{"formula": "orthorhombic HfZrCu₂SnSiP₂", "sg": "Pmm2, No. 25", "case": "superlattice with a 1 + 1 repeat", "xc": "DFT-r2SCAN", "average distance between Zr and its 12 nearest neighbours [angstrom]": 2.938}